DFT results

formula & symmetry & theory & permittivity at 633 nm (ε1) & permittivity at 633 nm (ε2) \\
\hline
Pd$_3$Sn & Pmmn & r2SCAN & -6.4 & 15 \\
CdPt$_2$Zn & P4/mmm & r2SCAN & -6.9 & 16 \\